First-principles data

- MgF$_{2}$ (110) surface, reaction Mg(PEt3)* + 2 F* → Mg vacancy + MgF2(PEt3)(g) at a top Mg atom (originally bonded to 5 F), 1.58 nm² cell: rev-vdW-DF2//r2SCAN+rVV10 (remark: not checked against measurements) energy required for desorption of the etch product 5.72 eV
- monoclinic HfO2 (P21/c), Sn on Hf's site next to interstitial H, net spin 1 μB at charge -2 and 0 μB at charge -3: HISS (remark: one charge is never the lowest (negative U); the pair isn't bound at some charges; the host also self-traps holes; such values missed their lab check) PL FWHM (0 K, hole capture, initial charge -3) 0.53 eV
- the reaction AlH3(N(CH3)3)* → AlH2(N(CH3)3)* + H* on Mo(110) precovered with 2.3 acac per nm², 1.75 nm² cell, acac: acetylacetonate: r2SCAN+rVV10//rev-vdW-DF2 (remark: the same calculation in rev-vdW-DF2 missed its lab check on clean surfaces' barriers; it may split as it lands; the layer has a lower arrangement that the search missed) barrier height from the adsorbed reactant to the transition state 0.07 eV
- hafnon (HfSiO$_{4}$), H interstitial adjacent to an Y-on-Hf substitution (H$_{\mathrm{i}}$–Y$_{\mathrm{Hf}}$), in its lowest form at each charge: HSE06 (remark: not checked against measurements) donor level (1+/0) above E$_{v}$ 0.03 eV, pressure coefficient of ε(+1/0) − E$_{V}$ -5 meV/GPa, linear pressure coefficient of E$_{CBM}$ − ε(+1/0) 30 meV/GPa
- the reaction Co(acac)2(g) + 2 SiH4(g) → CoSi2(s) + 2 CH3CCH(g) + 2 HCHO(g) + 2 CO(g) + 5 H2(g), acac: acetylacetonate: r2SCAN+rVV10//rev-vdW-DF2 (remark: this method missed its lab check, putting depositions too far uphill) electronic contribution to the reaction energy 7.98 eV, Gibbs reaction energy at 200 °C, all gases at 1 bar each 1.61 eV, Gibbs reaction energy at 300 °C, all gases at 1 bar each 0.47 eV, Gibbs reaction energy at 400 °C, all gases at 1 bar each -0.69 eV
- CdTe, Os-on-Cd substitution (Os$_{\mathrm{Cd}}$), net spin 1 μB at charge +1 and 2 μB at charge 0: HSE06 (remark: the spin is unsure; such energies were too low in their lab check) vertical emission energy for radiative electron capture at charge state +1 0.37 eV, E$_{abs}$ for electron photoemission to the conduction band from q = 0 (vertical) 0.88 eV, vertical photoluminescence energy for hole capture at charge 0 0.63 eV, vertical excitation energy from the VBM to the defect level, initial charge state +1 1.15 eV
- shorted capacitor of tetragonal (P4mm) PbZr0.5Ti0.5O3 (001) between Ru(0001) electrodes, 11 cation planes thick, ending in PbO, ordered alloy, hcp Ru strained to fit the film, single domain: TASK on r2SCAN+rVV10 geometries (remark: the same calculation in HSE06 missed its lab check; an interface reacted) conduction-band offset from the electrode Fermi level (P away from the interface) 0.93 eV, φ$_{Bn}$ at the interface where P points from the film into the electrode 1.64 eV, hole barrier height for polarization directed away from the interface 2.47 eV, hole SBH at the interface on the head side of the polarization vector 1.76 eV
- hexagonal TiB$_{2}$ (P6/mmm), F trapped at a vacancy of Ti, F next to 1 B: r2SCAN (remark: not checked against measurements) interstitial F–vacancy binding energy without zero-point correction (positive = attractive) 3.05 eV, vacancy trapping energy of interstitial fluorine with zero-point correction (positive when trapping is favorable) 3.07 eV
- tetragonal ZrSiO$_{4}$ (I4$_{1}$/amd), Y-on-Zr substitution adjacent to a La-on-Zr substitution (Y$_{\mathrm{Zr}}$–La$_{\mathrm{Zr}}$), charge 0, spin 1, about C1 symmetry, nucleus: O with 1 Si at 1.65 Å and 2 Zr at 2.12 to 2.89 Å, with the most spin: r2SCAN on HSE06 geometries (remark: the defect's images may have set the spin's place) ¹⁷O quadrupole coupling constant -7.99 MHz, spin density integrated over the atom's Voronoi cell 0.506 electrons
- GaN, Ga monovacancy adjacent to an In-on-Ga substitution (V$_{\mathrm{Ga}}$–In$_{\mathrm{Ga}}$), charge 0, spin 3/2, about Cs symmetry, nucleus: Ga with 4 N at 1.93 to 1.94 Å, 3.91 Å from the atom with the most spin, mean of 2 alike: r2SCAN on HSE06 geometries C$_{Q}$(⁶⁹Ga) 6.83 MHz, spin density integrated over the atom's Voronoi cell -0.003 electrons
- clean aluminum (111) surface, ordered monolayer of the sulfonic acid C18H38O3S (R-SO3H → RSO3* + ½ H2, R = octadecyl): rev-vdW-DF2 (remark: this kind of calculation missed its lab check) grafting density giving the lowest per-molecule energy (of 3.63, 4.15 and 4.84) 3.63 molecules/nm²
- ZnO, N-on-O substitution adjacent to an Ag-on-Zn substitution (N$_{\mathrm{O}}$–Ag$_{\mathrm{Zn}}$), charge 0, spin 1, about C1 symmetry, nucleus: O with 3 Zn at 1.93 to 1.94 Å and 1 Ag at 2.25 Å, 3.44 Å from the atom with the most spin: HSE06 (remark: the ground state is unsure) isotropic hyperfine interaction with the oxygen-17 nucleus -6.42 MHz, uniaxial hyperfine constant b of the oxygen-17 nucleus (A∥ = a + 2b) -4.30 MHz, ¹⁷O quadrupole coupling constant 1.08 MHz, η$_{EFG}$ 0.30, spin density integrated over the atom's Voronoi cell 0.053 electrons, l = 0 projected spin population in the atom's PAW sphere 0.002 electrons
- a-Ga-Zn-O (cation ratio Ga:Zn = 5:1), O atom (bonded to 3 Ga; 3.93 Å from the defect) at interstitial H (charge -1; as a hydroxyl; nearest metals Ga at 2.4 Å, Ga at 2.6 Å, Zn at 2.6 Å, Ga at 2.7 Å and Zn at 2.9 Å): r2SCAN (remark: such values missed their lab check; a learned potential made the glass; metals trap two of the electrons; includes a lasting rearrangement of the glass) ¹⁷O quadrupole coupling constant (C_Q) 2.30 MHz, quadrupolar asymmetry 0.84
- β-Si$_{3}$N$_{4}$(0001) (NH$_{2}$: 6.0 nm⁻², NH: 6.0 nm⁻²), band of the N-H stretch of NH bonded to two Si (one mode per cell) at the reacting site after the step N-H* + Hf(OMe)4 → N-Hf(OMe)3* + MeOH, 1.5 nm² cell: rev-vdW-DF2 (remark: not checked against measurements; the product may have lower forms) absolute IR intensity A per cell (E-field perpendicular to the surface) 2.4 km/mol
- hydroxyl-covered monoclinic ZrO$_{2}$($\bar{1}$11) with a bridging OH density of 4.5 × 10¹⁴ cm⁻², S atom (bonded to H and C, and to Zr of the surface; donating an H bond to O) of intact adsorbed BuSH, coverage 0.75 per nm²: r2SCAN ΔSCF on r2SCAN+rVV10 geometries (remark: not checked against measurements; at best metastable, as a reacted form is lower; a bond of the surface opens) core-level S 2p3/2 binding-energy shift (relative to S bonded to H and C in gaseous BuSH) -1.48 eV, initial-state part of the S 2p3/2 shift (relative to S bonded to H and C in gaseous BuSH) 0.22 eV, final-state (screening) part of the S 2p3/2 shift (relative to S bonded to H and C in gaseous BuSH) -1.70 eV
- interfacial Ni at coincident Rh(111)/w-AlN(000$\bar{1}$) (N-terminated), one solute atom per 0.75 nm², matched at 4:3 surface cells, rotated by 30°, AlN strained by -0.1% and -0.1%: r2SCAN (remark: this method missed its lab check; an idealized interface, with no sites tried inside the AlN; includes a transfer of charge that parted faces wouldn't have) Rice-Wang embrittlement energy per solute atom, signed negative for embrittlers and positive for cohesion enhancers, solute ending up on the AlN fracture surface -0.86 eV, segregation-induced change in W$_{sep}$ per unit area (solute staying on the AlN fracture surface) -0.18 J/m^2
- Cd adatom on free-standing 1T-phase PtSe$_{2}$ monolayer with a single Pt monovacancy, at the transition state for passing through: r2SCAN+rVV10 h above the central plane of the sheet -1.47 Å, Bader effective charge of Cd, positive for electron loss 0.68 e, Hirshfeld magnetic moment of Cd 0.00 μB, total magnetic moment 0.0 μB, minimum Cd–Se distance 2.60 Å, minimum Cd–Pt distance 2.63 Å
- gaseous TaCl3Br2, name: dibromotrichlorotantalum: binary-encounter-Bethe (BEB) theory on G0W0 levels//ωB97X-D3(BJ) (remark: not checked against measurements) electron collisional ionisation rate coefficient in a Maxwellian plasma with kT_e = 2 eV 5e-16 m³/s, electron collisional ionisation rate coefficient in a Maxwellian plasma with kT_e = 3 eV 4.7e-15 m³/s, electron collisional ionisation rate coefficient in a Maxwellian plasma with kT_e = 5 eV 3.3e-14 m³/s, electron collisional ionisation rate coefficient in a Maxwellian plasma with kT_e = 10 eV 1.7e-13 m³/s
- t-phase Hf$_{0.75}$Zr$_{0.25}$O$_{2}$ (space group P42/nmc) with 3.12 cation% Si, stress-free, one quasi-random Hf23Zr8SiO64 cell: LDA (remark: not checked against measurements) ε$_{∞}$ (mean) 5.27
- amorphous In-Ga-Zn oxide (In:Ga:Zn = 1:4:1), In atom (bonded to 4 O; to 5 O without the defect; 3.95 Å from the defect) at an O vacancy holding two H (charge +2; as one H on metal and a hydroxyl; the missing O was bonded to 3 Ga; nearest metals Ga at 1.5 Å, Zn at 2.9 Å, Ga at 3.0 Å, Ga at 3.0 Å and Ga at 3.0 Å): HSE06 on r2SCAN geometries (remark: such values missed their lab check, which had only other elements; a learned potential made the glass; includes a lasting rearrangement of the glass) ¹¹⁵In NQCC (C_Q) 392 MHz
- surface reaction ZrI$_{4}$* + AlH$_{3}$* → AlH$_{3}$I* + ZrI$_{3}$* on an Al-terminated (110) slab of D0_23 ZrAl$_{3}$: rev-vdW-DF2 (remark: this method missed its lab check) activation energy relative to the separately adsorbed reactants 0.79 eV
- low-density a-InGaZnO$_{4}$ (ρ = 5.53 g/cm³), O atom (neighbours Zn at 1.94 Å (which has 4 O), Zn at 1.97 Å (2 O), Ga at 1.97 Å (4 O), In at 2.15 Å (5 O); 3.28 Å from the defect) at an O vacancy holding one H (charge 0; as H on metal; the missing O was bonded to 1 In and 2 Zn; nearest metals Zn at 1.5 Å, Zn at 2.2 Å, In at 2.3 Å, Ga at 3.0 Å and Zn at 3.4 Å): LAK on r2SCAN geometries (remark: not checked against measurements; a learned potential made the glass; it may ionize in a larger cell; this form is never the stable one in HSE06) A$_{iso}$(¹⁷O) -34.6 MHz, ¹⁷O hyperfine principal value (smallest in magnitude) -27.5 MHz, intermediate-magnitude principal value of the ¹⁷O hyperfine tensor -27.8 MHz, ¹⁷O hyperfine principal value (largest in magnitude) -48.6 MHz
- germanium dangling bond back-bonded to three germanium atoms near the interface of GeO$_{2}$ with Ge(111), 1.0 Å into the Ge from interface 1, total charge 0, reaction: Ge• + H2 → Ge-H + H: RPBE (remark: one path at one site in one model; the released atom ends up bonded, not free; may include a change elsewhere in the stack; not checked against measurements) transition-state energy relative to the isolated neutral dangling bond and gas-phase H$_{2}$ 1.61 eV, relative energy of the final state (zero: separated neutral dangling bond and H$_{2}$ gas molecule) 0.88 eV
- tetragonal MgZnSe$_{2}$ (P$\bar{4}$m2), Pt-on-Mg substitution (Pt$_{\mathrm{Mg}}$), an ordered alloy: r2SCAN+rVV10 d$_{min}$(Pt–Se), q = 0 2.51 Å, displacement of Pt from the lattice site in charge state 0 0.17 Å, d$_{min}$(Pt–Se), q = -1 2.44 Å, displacement of Pt from the lattice site in charge state -1 0.79 Å, d$_{min}$(Pt–Se), q = -2 2.43 Å, displacement of Pt from the lattice site in charge state -2 1.00 Å